Simulation summary

When the band of the twist of CH2 bonded to C and N (3 modes per cell) at the reacting site after the step N-H* + Hf(NEtMe)4 → N-Hf(NEtMe)3* + HNEtMe on α-cristobalite SiO₂(101) with a surface NH₂ density of 4.9 nm⁻² (1.6 nm² cell) is calculated with DFT-PBEsol (remark: not checked against measurements; one of several forms of this termination; the product may have lower forms; rough, from few k-points), the infrared intensity per cell, sum of the two in-plane polarizations is 10 km/mol.